Computed values

I$\bar{4}$2d CuInS$_{2}$ (110)/P$\bar{4}$m2 AlInP$_{2}$ (112) [zincblende (110)] stack, fit 2
functional: r2SCAN+rVV10 with dielectric-dependent hybrid r2SCAN band edges
remark: not checked against measurements
E$_{v}$(film) - E$_{v}$(substrate): 0.29 eV
E$_{c}$(film) - E$_{c}$(substrate): -0.92 eV

P$\bar{4}$m2 AlInP$_{2}$ (100) [zincblende (110)]/P$\bar{3}$m1 SrMg$_{2}$As$_{2}$ (0001) stack
functional: r2SCAN+rVV10 with HSE06 band edges
E$_{v}$(film) - E$_{v}$(substrate): -0.18 eV
E$_{c}$(film) - E$_{c}$(substrate): 0.15 eV